{"compound": "trigonal C5Si2Ta2V", "space_group": "No. 156", "method": "DFT-PBEsol", "lowest q = 0 optical phonon frequency ν_opt (minus sign if imaginary) [cm-1]": 35.95}
{"compound": "tetragonal AsGa4NP2", "space_group": "No. 121", "system": "+3.6% shear deformation between [110] and [001]", "method": "GFN1-xTB (tight binding)", "energy relative to the unstrained structure [meV per atom]": 4.111, "σ_shear [GPa]": 1.827}
{"compound": "Ca2YS3", "space_group": "P-3m1", "system": "-1.5% uniaxial strain along [0001]", "method": "DFT-PBEsol", "lowest q = 0 optical phonon frequency ν_opt (minus sign if imaginary) [cm-1]": 123.9}
{"compound": "rhombohedral PSi", "space_group": "No. 160", "observed": "PSi (Cmc21): formation enthalpy -15 kcal/mol", "method": "r2SCAN-L", "remark": "doubtful: it includes the strain energy of another functional's geometry", "heat of formation [eV per atom]": -0.2}
{"compound": "Ru2NiAl3", "space_group": "P4/mmm", "method": "PET-OMat-S (machine-learned potential)", "atomic volume [Å³ per atom]": 13}
{"compound": "orthorhombic AlScZr2", "space_group": "No. 25", "method": "DFT (r2SCAN)", "density ρ [g cm⁻³]": 4.944, "⟨d_NN⟩ [Å]": 3.041, "a-axis lattice constant [Å]": 3.185, "b [Å]": 4.116, "lattice constant c [Å]": 6.518, "mean distance d_avg of the 12 nearest atoms from the Al site [Å]": 3.092}
{"compound": "tetragonal ordered Mg0.5Zn0.5SiP2", "space_group": "No. 82", "method": "DFT (r2SCAN)", "heat of formation [eV per atom]": -0.4}
{"compound": "monoclinic Ir3Na3S5Se", "space_group": "No. 8", "method": "DFT-PBEsol", "speed of sound (shear waves, polycrystal) [km s⁻¹]": 2.316, "Θ_D (elastic) [K]": 293.3}
{"compound": "monoclinic BiNa2Te4Y", "space_group": "No. 10", "system": "-2% equibiaxial strain in (100)", "method": "WC", "atomic volume [Å³ per atom]": 31}
{"compound": "CaCoMnGe2", "space_group": "I-4m2", "system": "+1.5% biaxial strain in the (001) plane, other dimensions held", "method": "DFT (LDA)", "theoretical band gap E_g [eV]": 0.0}
{"compound": "tetragonal CaHf2Pt3", "space_group": "No. 123", "method": "DFT-PBEsol", "lowest q = 0 optical phonon frequency ν_opt (minus sign if imaginary) [cm-1]": 40.28}
{"compound": "tetragonal OV", "space_group": "No. 129", "method": "hybrid DFT (HSE06)", "lowest q = 0 optical phonon frequency ν_opt (minus sign if imaginary) [cm-1]": 28.68}